Simulation summary

formula & symmetry & case & functional & remark & result \\
\hline
gas-phase reaction MoCl(NMe2)4 → Mo(NMe2)4 + Cl & - & - & a collision-limit estimate on PBE0-D3(BJ) & not checked against measurements; the functionals disagree widely & log10(k∞,max/s⁻¹) at 200 °C -16.7; log10(k∞,max/s⁻¹) at 300 °C -11.1; log10(k∞,max/s⁻¹) at 400 °C -7.1 \\
the gas-phase dissociative electron attachment e⁻ + NiPr → iPr⁻ + N & - & parent molecule: isopropylnitrene & PBE0-D3(BJ)//ωB97X-D3(BJ) & not checked against measurements & thermochemical reaction threshold ΔE(0 K) 3.58 eV \\
monolayer GeS (SnS type) & - & at -2% strain along the zigzag axis with the other axis held, uniform polarization reversal at fixed lattice, at the transition state & r2SCAN+rVV10 & not checked against measurements & closest Ge–S contact around 5-coordinate Ge 2.33 Å; d_max(Ge–S) for 5-coordinated Ge 3.35 Å \\
β-trisilicon tetranitride & - & pair made of interstitial O and interstitial O, most stable configuration of each charge state & DD-r2SCAN & not checked against measurements & relaxation volume in charge state -2 with the Fermi level at the valence band maximum 11.4 Å³; relaxation volume at charge -2, Fermi level at the bottom of the conduction band 6.9 Å³; slope of defect formation energy vs. (001) biaxial tensile strain, charge state -2, Fermi level at VBM -320 meV/%; rate of change of the formation energy with uniaxial-stress tensile strain along [100], q = -2, Fermi energy at the valence band edge, lowest value over orientations -182 meV/%; formation energy change per unit tensile strain under [100] uniaxial stress, highest value over orientations, q = -2, EF at the valence band maximum -17 meV/% \\
clean Mo(110) & - & reaction [CH3O3S]* + Mo(CO)6 → [CH3O3S]Mo(CO)5* + CO at a full inhibitor layer of methanesulfonic acid (bound by MeSO3H → CH3SO3* + ½ H2; 5.9 per nm²), less one molecule per cell,, simulation cell cross-section 1.54 nm² & optB88-vdW//r2SCAN+rVV10 & not checked against measurements; the reference layer relaxed to a lower form & ETS − E(separated reactants) 0.55 eV; barrier height measured from the adsorbed state 1.15 eV; ΔE, separated reactants → adsorbed products 0.15 eV; ΔE, separated reactants → separated products 0.35 eV \\
surface-hydroxylated m-HfO2(-111) (2.3 OH_t and 2.3 OH_br per nm²) & - & O atom (in C9H17HfN2O3; bonded to 2 O) of the adsorbed product of the step O-Hf(C5H5)(NMe2)2* + O3 → O-Hf(C5H5)(NMe2)(NMeCH2-OOOH)* (earlier: HfCp(NMe2)3 binds at O-H and loses NMe2 as HNMe2), θ = 0.76 nm⁻² & r2SCAN ΔSCF on r2SCAN+rVV10 geometries & its lab check passed, but had no case like this; the product may have lower forms & O 1s core-level shift excluding final-state screening, relative to the same line of the substrate 4.02 eV \\
Mg_Ti–V_O at the 180° (100) DW in t-PbTiO3 & - & with a and b clamped to SrTiO3, charge 0, defect at (0.5, 0.5, 0.5) and (0.5, 0, 0.5) of the non-polar parent's cell, one defect per 65 Å² of wall & LDA on r2SCAN+rVV10 geometries & not checked against measurements & trapping energy of the defect at the domain wall, positive if attractive 0.506 eV; absolute energy difference between the two domains 0.001 eV \\
clean (110) surface of GaP & - & reaction Mg(C5H5)2(g) → MgC5H5* + C5H5* (dissociative adsorption; MgC5H5 goes to the P atom and C5H5 to the Ga atom) at two bonded surface atoms (bare Ga and bare P), periodic surface cell, 1.25 nm² & RPBE//r2SCAN+rVV10 & not checked against measurements & adsorption energy of the reactant before it reacts (negative values mean binding) 0.23 eV; reaction energy relative to the separated reactants 0.67 eV \\
NiAs-type rhodium monotelluride & - & - & r²SCAN & not checked against measurements & Sharvin conductance per unit area through the (0001) plane 0.902 ×10¹⁵ S/m²; Sharvin conductance per unit area through the (10-10) plane 0.654 ×10¹⁵ S/m²; Sharvin conductance per unit area through the (11-20) plane 0.669 ×10¹⁵ S/m²; Sharvin conductance per unit area through the (10-11) plane 0.708 ×10¹⁵ S/m²; ⟨G/A⟩ in the ballistic limit, averaged over all plane normals 0.725 ×10¹⁵ S/m² \\
C2H2(ads) → 2 CH(ads) on CoAl(110) with Al/Co termination & - & - & harmonic transition-state theory on rev-vdW-DF2 & this method missed its lab check on barriers & base-10 logarithm of the forward reaction rate constant in s⁻¹ at 200 °C -3.6; base-10 logarithm of the forward reaction rate constant in s⁻¹ at 300 °C -0.7; base-10 logarithm of the forward reaction rate constant in s⁻¹ at 400 °C 1.4; log₁₀(k_−1/s⁻¹), reverse step, per site with θ = 1 for each reacting adsorbate, T = 300 °C 1.1; base-10 logarithm of the reactive sticking coefficient at 300 °C 0.0 \\
low-density amorphous InGaZnO4 (4.75 g/cm³) & - & O atom (bonded to 1 In, 2 Ga and 1 Zn; 3.90 Å from the defect) at interstitial H (charge +1; as a hydroxyl; nearest metals Zn at 2.5 Å, In at 2.6 Å, Zn at 2.6 Å, In at 2.8 Å and In at 3.0 Å) & HSE06 on r2SCAN geometries & such values missed their lab check; a learned potential made the glass & C_Q(¹⁷O) -3.54 MHz \\
gas-phase reaction SiCl2(NHMe2) → SiCl2 + HNMe2 & - & - & PBE0-D3(BJ) & not checked against measurements & bond dissociation enthalpy, ΔH_298 122.8 kJ mol⁻¹; entropy of reaction, ΔS_rxn (T = 298 K, P = 1 bar) 170 J/(mol K) \\
a bilayer of WSSe (S-W-Se from the bottom) on MoSe2 in AbA CaC stacking & - & sites lettered from the bottom, anions in capitals, strained to a common lattice & rev-vdW-DF2 & not checked against measurements & electrostatic potential jump from the vacuum below to the vacuum above 720.1 mV; interlayer shear mode (SM) frequency for rigid layers 16.2 cm⁻¹; layer-breathing mode (LBM) frequency for rigid layers 28.7 cm⁻¹ \\
α-quartz silicon(IV) oxide & P3_221 & pair made of Si-site B and Si-site Ge, charge 0, spin 1/2, about C1 symmetry, nucleus: Si with 4 O at 1.61 to 1.62 Å, 3.65 Å from the atom with the most spin & r2SCAN on HSE06 geometries & - & Voronoi spin population of the atom 0.000 electrons \\
In4AsP3 & P-43m & interstitial Cr, an ordered alloy & r2SCAN+rVV10 & - & Q_Bader(Cr), q = +2 0.96 e; Q_Bader(Cr), q = +1 0.77 e \\
SrAu2In2 & Pnma & after r2SCAN structural relaxation, unit cell with b < a < c & r2SCAN + SOC + Boltzmann transport with a constant mean free path & not checked against measurements & transverse Lorentz-force magnetoresistance Δρ/ρ (mean over three axes, B × MFP = 100 T nm) 7.1 %; transverse Lorentz-force magnetoresistance Δρ/ρ (mean over three axes, B × MFP = 1000 T nm) 140 %; orbital Δρ/ρ (B ∥ I, three-axis average, Bℓ = 100 T nm) 2.2 %; orbital Δρ/ρ (B ∥ I, three-axis average, Bℓ = 1000 T nm) 28 % \\
Ta (elemental tantalum) & Im-3m & freestanding 0.7 nm thick membrane with (110) surface orientation, made, 3-atomic-layer slab, ordered O adsorption on the top side at a coverage of 6.5 × 10¹⁴ atoms/cm² & RPBE on rescaled r2SCAN geometries & this method missed its lab check on elements' work functions & electron work function W, mean of the top and bottom sides 4.62 eV \\
the aqueous cleavage of the Si-N bond of Si(NH2)3-NHSiH3 (a cluster model of silicon nitride) by HF with HCl & - & 3 further explicit waters, etchant at 1 mol/L, its parts already together, a second alternative to the lowest path found, associative path & ωB97M-V/SMD//B3LYP-D4 & this method missed its lab check; ωB97M-V's Si-N barriers are far below those from measured etch rates & maximum Gibbs energy rise from the reactants or any minimum to a later transition state at 25 °C 66.5 kJ mol⁻¹ \\
amorphous multicomponent oxide with In, Ga and Zn cations in a mole ratio of 1:2:1 & - & O vacancy (charge +1; the missing O was bonded to 1 In and 2 Ga; nearest metals In at 1.7 Å, Ga at 2.0 Å, Ga at 2.0 Å, Ga at 3.6 Å and Ga at 3.8 Å) & r²SCAN & not checked against measurements; a learned potential made the glass; this form is never the stable one in HSE06 & In, Ga and H hyperfine-induced ESR width (SD of the full spectrum about its centre) 596.8 mT; residual In, Ga and H hyperfine-induced ESR width without the dominant nucleus (SD of the full spectrum about its centre) 10.8 mT; unpaired-spin participation ratio relative to the cell size (about 170 atoms) 0.028 \\
SiGe (F-43m) with B on 0.926% of the Si sites (2.2×10²⁰ cm⁻³) & - & ordered alloy, periodic array of neutral dopants, at the undoped r2SCAN lattice, site symmetry -43m & r²SCAN & not checked against measurements & mean B nearest-neighbour bond length 2.146 Å; displacement of the B atom from its ideal lattice site 0.00 Å; mean nearest-neighbour distance at the substitution site in the pristine host 2.402 Å \\
clean Ru(0001) & - & reaction RuCp2 → C10H9Ru* + H* (by C-H scission; RuCp2 = bis(cyclopentadienyl)ruthenium) at a full inhibitor layer of aniline (bound by aniline → C6H6N* + ½ H2; 1.9 per nm²), less one molecule per cell,, simulation cell cross-section 1.57 nm² & r2SCAN+rVV10 & not checked against measurements & ETS − E(separated reactants) -1.60 eV; barrier height measured from the adsorbed state 0.80 eV; ΔETS, inhibited minus uninhibited surface, each at its best site 0.48 eV; ΔE, separated reactants → adsorbed products -2.16 eV \\
Ge–F cleavage reaction of Ge(OH)3-F with OH⁻ in water & - & plus 3 explicit H2O, etchant conc. 1 M, proceeding associatively & r2SCAN-D4/SMD//B3LYP-D4 & this method missed its lab check & maximum Gibbs energy rise from the reactants or any minimum to a later transition state at 25 °C 21.8 kJ mol⁻¹; lg(k/s⁻¹) per bond from Eyring theory at 25 °C and c(etchant) = 1 mol/L 9.0 \\
gas-phase dissociative ionization e⁻ + ZnMe(O2CH) → ZnMe⁺ + O2CH + 2 e⁻ & - & - & ωB97M-V//ωB97X-D3(BJ) & not checked against measurements & thermochemical reaction threshold ΔE(0 K) 11.93 eV \\
one Au atom on free-standing monolayer 1H-MoTe2 with two Te vacancies, one in each face and as close as they can be & - & - & HSE06+rVV10 on r2SCAN+rVV10 geometries & not checked against measurements; leaving the opening costs more & activation energy for penetration of the sheet from the site where it lands 0.44 eV; through-plane migration barrier across the sheet from the deepest site 0.69 eV \\
gaseous TiOBr2⁻ & - & doublet, anion of: dibromooxotitanium & ωB97X-D3(BJ) & - & ω_1 (harmonic, 6 modes in ascending order) 66 cm⁻¹; ω_2 (harmonic, 6 modes in ascending order) 111 cm⁻¹; ω_3 (harmonic, 6 modes in ascending order) 161 cm⁻¹; ω_4 (harmonic, 6 modes in ascending order) 216 cm⁻¹; ω_5 (harmonic, 6 modes in ascending order) 346 cm⁻¹; ω_6 (harmonic, 6 modes in ascending order) 1024 cm⁻¹ \\
epitaxial V strained to the in-plane lattice of Nb(110) & - & 3-monolayer film & r2SCAN+rVV10 & - & work function, φ 3.65 eV; d_min(first layer–Nb_sub) 2.64 Å; first-layer Bader charge per atom 0.10 e; absolute Hirshfeld spin moment per atom of the top layer 2.25 μB; d-band centre of the outermost atomic layer, referenced to the Fermi energy 0.76 eV \\
dissociation of Au(CO)⁺ into Au and CO⁺ in the gas phase & - & - & ωB97M-V//ωB97X-D3(BJ) & not checked against measurements & 0 K dissociation energy 7.33 eV \\
bare Pnma-NiSi(010) (shortest cell edge along b) & - & Cl atom (in C2H6ClSi; bonded to Si, and to Ni of the surface) of reacted SiMe2Cl2 (split into C2H6ClSi (on Ni and Si) and Cl (on Si)), θ = 0.89 nm⁻² & r2SCAN on r2SCAN+rVV10 geometries & the thin slab distorts; the surface is metastable, as it has a lower form; other products may be lower & Bader charge on Cl in the ground state -0.72 e; QTAIM charge of Cl in the presence of the core hole, including the hole's charge -0.07 e; screening electrons gained by the adsorbate with the core hole (Bader count, which overstates charge transfer) 0.71 \\
gallium zinc oxide (amorphous, 1 Ga per 2 Zn) & - & O atom (bonded to 1 Ga and 3 Zn at 1.82 to 2.40 Å), sample 1, generated by quenching, no defect introduced & r2SCAN with semicore states & such values missed their lab check; a learned potential made the glass & C_Q(¹⁷O) 3.45 MHz \\
gaseous P(SH)3 & - & name: tris(sulfanyl)phosphine & PBE0-D3(BJ)//ωB97X-D3(BJ) & not checked against measurements & vertical ionization energy 8.59 eV; adiabatic ionization energy (AIE) 8.26 eV; adiabatic electron affinity (anion is a weakly bound complex of fragments) 1.23 eV; VDE of the anionic complex of weakly interacting fragments 2.10 eV \\
β-MgPd3 & - & - & GGA-PBEsol & not checked against measurements & ρλ at constant λ 7.56 ×10⁻¹⁶ Ω m² \\
interstitial molecular O2 in amorphous In-Ga-Zn-O with In:Ga:Zn of 3:2:1 & - & averaged over sites bordering voids & HSE06 & a learned potential made the glass; not checked against measurements, and a related check on crystals missed & effective correlation energy U 0.27 eV \\